Calculated properties

With r2SCAN, we obtain for Pt2Si (space group I4/mmm) (in shear on (011) along [11-1], other stresses relaxed) a distance between the Pt-Pt neighbours that the load stretches most (at 0% shear strain) of 2.788 Å, a distance between the Pt-Pt neighbours that the load stretches most (at 1.4% shear strain) of 2.802 Å, a distance between the Pt-Pt neighbours that the load stretches most (at 2.4% shear strain) of 2.813 Å, a distance between the Pt-Pt neighbours that the load stretches most (at 3% shear strain) of 2.819 Å, a distance between the Pt-Pt neighbours that the load stretches most (at 3.5% shear strain) of 2.824 Å and a distance between the Pt-Pt neighbours that the load stretches most (at 4.4% shear strain) of 2.834 Å.